Si dangling bond (backed by three C) with added SH near the interface of Al2O3 on 4H-SiC(0001), at a depth of 0.9 Å in 4H-SiC, measured from interface 1 between its Si face (0001) and Al2O3 | r2SCAN meta-GGA (remark: one site in one model; the site was built around H, so may be tight; a lower structure may be missing; the passivant also bonds to other atoms; a nearby site is lower; a lower state of another sort isn't counted; its depth differs with its charge; not checked against measurements) | binding energy of SH at the defect relative to a free SH radical (positive if bound), same charge 0 before and after 1.36 eV | binding energy (positive if bound) relative to a free SH radical (Fermi level at mid-gap of 4H-SiC) 1.36 eV | binding energy (positive if bound) relative to a free SH radical (Fermi level at the CBM of 4H-SiC) 0.88 eV